We ran r2SCAN on the (100) SrNi<sub>2</sub>Ga<sub>2</sub> surface [I4/mmm, #139] (slab thickness = 12.4 Å) and found that its ⟨d<sub>NN</sub>⟩ is 2.486 Å, its film thickness t from the outermost nuclear positions is 10.68 Å and its shortest interatomic distance is 2.276 Å.